gas-phase dissociative ionization e⁻ + AlMe2(dmp) → AlMe2 + dmp⁺ (rearranged) + 2 e⁻, dmp: 3-dimethylaminopropyl | B2GP-PLYP-D3(BJ)//ωB97X-D3(BJ) (remark: not checked against measurements) | thermodynamic threshold (T = 0 K) 9.26 eV
gas-phase dissociative electron attachment e⁻ + Si(SiMe3)F2 → Si(SiMe3)F⁻ + F | PBE0-D3(BJ)//ωB97X-D3(BJ) (remark: not checked against measurements) | thermodynamic threshold (T = 0 K) 4.38 eV
gas-phase DEA pathway from ZnCl(NH₂) to the fragment anion NH₂⁻ and its neutral counterpart ZnCl | r²SCAN-D4//ωB97X-D3(BJ) (remark: not checked against measurements) | thermodynamic threshold (T = 0 K) 2.80 eV
process e⁻ + AlCl₃(PH₃) → AlCl₃⁻ + PH₃ (DEA, gas phase) | PBE0-D3(BJ)//ωB97X-D3(BJ) (remark: not checked against measurements) | thermodynamic threshold (T = 0 K) -0.58 eV
gas-phase DEA pathway from C₂F₅CH₂OH to the fragment anion OH⁻ and its neutral counterpart CF₃CF₂CH₂, parent molecule: 2,2,3,3,3-pentafluoro-1-propanol | B2GP-PLYP-D3(BJ)//ωB97X-D3(BJ) (remark: not checked against measurements) | thermodynamic threshold (T = 0 K) 2.15 eV
polar dissociation of an isolated SnCl₂ molecule to SnCl⁺ and Cl⁻ by electron impact | B2GP-PLYP-D3(BJ)//ωB97X-D3(BJ) (remark: not checked against measurements) | thermodynamic threshold (T = 0 K) 7.52 eV
gas-phase dissociative electron attachment e⁻ + Si(OMe) → Si + OCH3⁻ | PBE0-D3(BJ)//ωB97X-D3(BJ) (remark: not checked against measurements) | thermodynamic threshold (T = 0 K) 3.00 eV
process e⁻ + GaCl₂(NH₂) → GaCl₂⁻ + NH₂ (DEA, gas phase) | CCSD(T)//ωB97X-D3(BJ) (remark: not checked against measurements) | thermodynamic threshold (T = 0 K) 0.68 eV
the gas-phase ion-pair formation e⁻ + Ru(NH2) → Ru⁺ + NH2⁻ + e⁻ | r²SCAN-D4//ωB97X-D3(BJ) (remark: not checked against measurements; an atom's spin-orbit lowering may be too small) | thermodynamic threshold (T = 0 K) 9.67 eV
gas-phase dissociative ionization e⁻ + InMe(OSiH3) → InMe⁺ + SiH3O + 2 e⁻ | PBE0-D3(BJ)//ωB97X-D3(BJ) (remark: not checked against measurements) | thermodynamic threshold (T = 0 K) 9.98 eV
dissociative electron capture by gaseous Si(CF₃)Cl₂ to give Si(CF₃)Cl + Cl⁻ | CCSD(T)//ωB97X-D3(BJ) (remark: not checked against measurements) | thermodynamic threshold (T = 0 K) -0.37 eV
gas-phase dissociative electron attachment e⁻ + ZnMe(OiPr) → ZnMe⁻ + OiPr | PBE0-D3(BJ)//ωB97X-D3(BJ) (remark: not checked against measurements) | thermodynamic threshold (T = 0 K) 2.87 eV
gas-phase ion-pair formation e⁻ + Mo(tBu)Cl5 → MoCl5⁻ + tBu⁺ + e⁻ | PBE0-D3(BJ)//ωB97X-D3(BJ) (remark: not checked against measurements; the neutral has a lower form) | thermodynamic threshold (T = 0 K) 2.73 eV
gas-phase ion-pair formation e⁻ + RuCp2 → RuCp⁺ + Cp⁻ + e⁻ | r²SCAN-D4//ωB97X-D3(BJ) (remark: not checked against measurements) | thermodynamic threshold (T = 0 K) 9.91 eV
gas-phase dissociative electron attachment e⁻ + GeH(vinyl) → Ge(vinyl)⁻ + H | r²SCAN-D4//ωB97X-D3(BJ) (remark: not checked against measurements) | thermodynamic threshold (T = 0 K) 1.60 eV
gas-phase DEA reaction CoBr₂ + e⁻ → CoBr⁻ + Br | PBE0-D3(BJ)//ωB97X-D3(BJ) (remark: not checked against measurements; a ground state's spin is unsure) | thermodynamic threshold (T = 0 K) 2.17 eV
gas-phase ion-pair formation e⁻ + TiCl2(NEtMe) → TiCl(NEtMe)⁺ + Cl⁻ + e⁻ | B2GP-PLYP-D3(BJ)//ωB97X-D3(BJ) (remark: not checked against measurements) | thermodynamic threshold (T = 0 K) 7.65 eV
the gas-phase dissociative electron attachment e⁻ + GaFBr → GaF + Br⁻ | r²SCAN-D4//ωB97X-D3(BJ) (remark: not checked against measurements) | thermodynamic threshold (T = 0 K) -1.74 eV
gas-phase dissociative electron attachment e⁻ + Ni(CO)3(PMe3) → Ni(CO)2(PMe3)⁻ + CO | B2GP-PLYP-D3(BJ)//ωB97X-D3(BJ) (remark: not checked against measurements; the double hybrid and the other functionals disagree; spin-contaminated) | thermodynamic threshold (T = 0 K) 2.69 eV
gas-phase DEA reaction HO₂ + e⁻ → OH⁻ + O, parent molecule: hydroperoxyl radical | CCSD(T)//ωB97X-D3(BJ) (remark: not checked against measurements) | thermodynamic threshold (T = 0 K) 0.93 eV
polar dissociation of an isolated RuO₃F₂ molecule to RuO₃F⁺ and F⁻ by electron impact | ωB97M-V//ωB97X-D3(BJ) (remark: not checked against measurements; unsure, as CCSD(T) disagrees; the double hybrid and the other functionals disagree; spin-contaminated) | thermodynamic threshold (T = 0 K) 8.93 eV
gas-phase dissociative ionization e⁻ + EtOH → CH2CH2OH⁺ (rearranged) + H + 2 e⁻, parent molecule: ethanol | ωB97M-V//ωB97X-D3(BJ) | thermodynamic threshold (T = 0 K) 10.60 eV
process RuO₂H₂(g) + e⁻ → RuO₂H(g) + H⁺(g) + 2e⁻ | B2GP-PLYP-D3(BJ)//ωB97X-D3(BJ) (remark: not checked against measurements) | thermodynamic threshold (T = 0 K) 16.59 eV
the gas-phase ion-pair formation e⁻ + HfCl(OMe) → Hf(OMe)⁺ + Cl⁻ + e⁻ | ωB97M-V//ωB97X-D3(BJ) (remark: not checked against measurements; the spin-orbit correction may lower a closed shell slightly too much) | thermodynamic threshold (T = 0 K) 7.77 eV
gas-phase dissociative ionization e⁻ + ZnEt2(NH3) → ZnEt2 + NH3⁺ + 2 e⁻ | r²SCAN-D4//ωB97X-D3(BJ) (remark: not checked against measurements) | thermodynamic threshold (T = 0 K) 10.27 eV
gas-phase dissociative ionization e⁻ + Li(MeCp) → Li + MeCp⁺ + 2 e⁻ | r²SCAN-D4//ωB97X-D3(BJ) (remark: not checked against measurements; a ground state's spin is unsure) | thermodynamic threshold (T = 0 K) 11.13 eV
gas-phase EI fragmentation pathway W(C₂H₄)(CO)₅ + e⁻ → [W(C₂H₄)(CO)₄]⁺ + CO + 2e⁻ | B2GP-PLYP-D3(BJ)//ωB97X-D3(BJ) (remark: not checked against measurements) | thermodynamic threshold (T = 0 K) 9.60 eV
the gas-phase dissociative electron attachment e⁻ + ZnH(SiMe3) → ZnH + SiMe3⁻ | r²SCAN-D4//ωB97X-D3(BJ) (remark: not checked against measurements) | thermodynamic threshold (T = 0 K) 2.00 eV
the gas-phase dissociative electron attachment e⁻ + TiCl2(NEtMe) → TiCl(NEtMe)⁻ (rearranged) + Cl | r²SCAN-D4//ωB97X-D3(BJ) (remark: not checked against measurements) | thermodynamic threshold (T = 0 K) 4.40 eV
the gas-phase dissociative electron attachment e⁻ + VBr → V⁻ + Br | CCSD(T)//ωB97X-D3(BJ) (remark: not checked against measurements; includes a large, rough spin-orbit shift) | thermodynamic threshold (T = 0 K) 3.17 eV
gas-phase dissociative ionization e⁻ + BF3(PMe3) → BF3⁺ + PMe3 + 2 e⁻ | ωB97M-V//ωB97X-D3(BJ) (remark: not checked against measurements) | thermodynamic threshold (T = 0 K) 15.87 eV
gas-phase DEA reaction AsHI + e⁻ → AsH⁻ + I | ωB97M-V//ωB97X-D3(BJ) (remark: not checked against measurements) | thermodynamic threshold (T = 0 K) 0.93 eV